Computed values

formula; system; method; remark; shortest distance from the molecule's H to the surface's Ta [Å]; net Bader charge of the adsorbed molecule [e]
amorphous Ta2O5 film surface with an areal OH density of 4.7/nm²; bis(2,4-dimethylpentadienyl)ruthenium adsorbed, 1.27 nm² supercell; r2SCAN+rVV10; "one patch of a glass that a learned potential made; the slab has a lower form"; 2.53; 0.10